| compound | symmetry | system | method | computed lowest direct band-gap energy E_dir [eV] |
|---|---|---|---|---|
| CsRbZrCl6 | F-43m, #216 | +0.8% strain applied along the [110] axis | PBE | 3.685 |
| WMoS3Se | P3m1 | - | HSE06@PBE | 2.276 |
| BeCd2ZnSe4 | Pm, #6 | ε_biax = +1.5% in the (100) plane, all other strains zero | PBE0@PBE | 2.485 |
| ordered In0.5Ga0.5S | - | free-standing 2D crystal, lattice parameters set to InGaSe2 values | HSEsol | 2.203 |